{"formula": "CaTaIr2Al", "sg": "I-4m2, #119", "xc": "PET-OMat-S (machine-learned potential)", "minimum optical phonon frequency ω_min at the Γ point (imaginary modes negative) [cm-1]": 115.8}
{"formula": "ScPb", "sg": "Cmcm, #63", "xc": "HISS", "minimum optical phonon frequency ω_min at the Γ point (imaginary modes negative) [cm-1]": 34.78}
{"formula": "ordered In0.25Al0.75Sb", "sg": "Pmm2, #25", "case": "-0.8% [100] uniaxial strain", "xc": "DFT (PBEsol)", "minimum optical phonon frequency ω_min at the Γ point (imaginary modes negative) [cm-1]": 42.70}
{"formula": "ordered Cd0.2Hg0.8Se", "sg": "Imm2, #44", "xc": "PET-OMat-S (machine-learned potential)", "minimum optical phonon frequency ω_min at the Γ point (imaginary modes negative) [cm-1]": 21.22}